Simulation summary

Calculations on the V_F⁰ defect (next to 1 Cl and 5 Cs) in Cs₂BrClF₂ (I4mm) (30-atom cell) with RS-DDH yield a calculated energy separation between the highest filled and lowest empty states of 4.088 eV, a net magnetic moment of the simulation cell (spin only) of 1 μ_B and a largest single-site spin moment (m_max) of 0.508 μ_B.
With LDA, we obtain for SrIn₂P₂ (R3̄m) a calculated energy separation between the highest filled and lowest empty states of 0.026 eV.
Calculations on the La_Ti defect in ramsdellite TiO₂ (1 in 8) with r2SCAN yield a calculated energy separation between the highest filled and lowest empty states of 1.127 eV.
Calculations on the S_As defect (site 1 of 3) in Ga₃Al₅As₃Sb₅ (Cm) (1 in 9) with LDA yield a calculated energy separation between the highest filled and lowest empty states of 0.000 eV.
Calculations on the Cr_Ta defect in double perovskite Sr₂AlTaO₆ (Fm3̄m) (1 in 4) with PBEsol yield a calculated energy separation between the highest filled and lowest empty states of 0.000 eV.
Calculations on In7P2Sb5 (Cm) with HSE06 yield a calculated energy separation between the highest filled and lowest empty states of 0.037 eV.
Calculations on V substituting for Ti in TiMnPtAl (F-43m) (1 in 8) with AM05 yield a calculated energy separation between the highest filled and lowest empty states of 0.000 eV.
Calculations on a neutral Mg vacancy in RbNaMg2Bi2 (P4mm) (24-atom cell) with DD-r2SCANH (remark: doubtful: the moment doesn't fit the electron count, so bands are partly filled on this k-mesh) yield a calculated energy separation between the highest filled and lowest empty states of 0.000 eV, a net magnetic moment of the simulation cell (spin only) of 1 μ_B and a largest single-site spin moment (m_max) of 0.220 μ_B.
With PBEsol, we obtain for In6P4AsSb (P3m1) a calculated energy separation between the highest filled and lowest empty states of 0.000 eV.
Calculations on the V_Te⁰ defect (site 1 of 4) in Hg₆ZnSe₃Te₄ (Cm) (42-atom cell) with HISS yield a calculated energy separation between the highest filled and lowest empty states of 0.141 eV.
Calculations on O substituting for F (5-fold site) in Fr4TlF5 (I4) (1 in 15) with HISS yield a calculated energy separation between the highest filled and lowest empty states of 3.174 eV, a net magnetic moment of the simulation cell (spin only) of 1 μ_B and a largest single-site spin moment (m_max) of 0.636 μ_B.
Calculations on the Bi_Se defect (site 2 of 4) in Zn₇S₃Se₄ (R3m) (1 in 12) with sX-LDA yield a calculated energy separation between the highest filled and lowest empty states of 0.000 eV.
Calculations on the V_Ga⁰ defect (next to 2 As and 2 P) in In₅Ga₂P₆As (P1) (28-atom cell) with r2SCAN yield a calculated energy separation between the highest filled and lowest empty states of 0.000 eV.
With r2SCAN+D3(BJ), we obtain for the O_P defect (next to 3 Al and 1 In) in InAl₃P₂As₂ (Cm) (1 in 8) a calculated energy separation between the highest filled and lowest empty states of 0.400 eV.
Calculations on the Au_P defect in Ag₃PSe₄ (Pmn2₁) (1 in 4) with optPBE-vdW yield a calculated energy separation between the highest filled and lowest empty states of 0.000 eV.
With HSE06, we obtain for the F_O defect (next to 1 Pt and 2 Sn) in SnPtO₄ (I4₁md) (1 in 16) (remark: doubtful: two programs disagree under PBEsol) a calculated energy separation between the highest filled and lowest empty states of 1.767 eV, a net magnetic moment of the simulation cell (spin only) of 1 μ_B and a largest single-site spin moment (m_max) of 0.567 μ_B.
With HSE06, we obtain for the V_Hg⁰ defect (site 4 of 7) in Hg₇ZnSe₃Te₅ (Cm) (48-atom cell) a calculated energy separation between the highest filled and lowest empty states of 0.000 eV.
Calculations on the Br_Te defect (site 2 of 6) in Be₃CdZn₂Te₆ (P3m1) (1 in 24) with HSEsol yield a calculated energy separation between the highest filled and lowest empty states of 0.000 eV.
Calculations on In₄NPAs₂ (Pm) with PBEsol yield a calculated energy separation between the highest filled and lowest empty states of 0.000 eV.
Calculations on Bi substituting for Te (site 2 of 3) in CdHgSeTe (P1) (1 in 9) with rev-vdW-DF2 yield a calculated energy separation between the highest filled and lowest empty states of 0.000 eV.
With r2SCAN, we obtain for the P_O defect (site 4 of 4) in Ba₃Sr₄O₇ (Immm) (1 in 14) a calculated energy separation between the highest filled and lowest empty states of 0.830 eV.
With HISS, we obtain for the V_Se⁰ defect (site 1 of 5) in SnGe₇Se₇Te (Pmm2) (32-atom cell) a calculated energy separation between the highest filled and lowest empty states of 0.000 eV.
With HSE06, we obtain for the Ru_Ti defect in tetragonal SrTiO₃ (I4/mcm) (1 in 8) a calculated energy separation between the highest filled and lowest empty states of 1.292 eV, a net magnetic moment of the simulation cell (spin only) of 2 μ_B and a largest single-site spin moment (m_max) of 1.507 μ_B.
Calculations on FeSeO4 (Pmn21) with GW (G0W0 from HSE06) (remark: not the ground state) yield a calculated energy separation between the highest filled and lowest empty states of 3.279 eV.